| Crystal | Symmetry | System | Functional | Surface energy γ [J/m²] |
|---|---|---|---|---|
| MnNiSn | F4̄3m | (110)-oriented surface, film 4.1 angstroms in thickness | r2SCAN+rVV10 | 1.53 |